Calculated properties

When RaN2 in C2/c, monoclinic (ε_biax = +1.5% in the (010) plane, all other strains zero) is calculated with TASK, the density of states N(E) averaged over approximately EF ± 0.2 eV is 0.617 states/eV per atom.
We ran EV93 on Sc2CuAgO4 in P-6m2, hexagonal and found that its ⟨ε∞⟩ is 5.639, its directionally averaged long-wavelength refractive index is 2.375 and its birefringence Δn (ne − no) is -0.118.
We ran LDA on Y2ZrIr3 in P4/mmm, tetragonal (biaxial ε∥ = +1%, (001) plane) (remark: doubtful) and found that its density of states N(E) averaged over approximately EF ± 0.2 eV is 0.583 states/eV per atom.
We ran DD-RSH-CAM on bismuth selenide chloride in P2_1/m, monoclinic and found that its calculated band gap Eg is 2.04 eV.
We ran PBEsol on Ti7Te in Fm-3m, cubic and found that its cell volume per atom is 16.8 A^3/atom.
We ran r2SCAN+rVV10 on NbWPt2Te8 in Pmm2 and found that its density of states N(E) averaged over approximately EF ± 0.4 eV is 0.448 states/eV per atom.
We ran PBEsol on KAuCdS2 in P2/c, monoclinic and found that its hole effective mass mh* harmonically averaged over directions is 0.885 m_0.
We ran HISS on Rh2Cu7 in Fmmm, orthorhombic and found that its density of states N(E) averaged over approximately EF ± 0.2 eV is 0.378 states/eV per atom.
We ran PBEsol on Y3LuSc2O9 in P3m1, trigonal and found that its average electron effective mass is 1.59 m_0.
We ran HSE06 on CuInSnTe4 in I-4, tetragonal (remark: doubtful) and found that its average electron effective mass is 0.13 m_0.
When Sr2RhFeSi2 in P-4m2 is calculated with r2SCAN, the density of states N(E) averaged over approximately EF ± 0.2 eV is 0.711 states/eV per atom.
We ran LDA on Ni2Ti3Cu3Al2 in Pm and found that its magnetic moment is 0.00 μ_B/atom.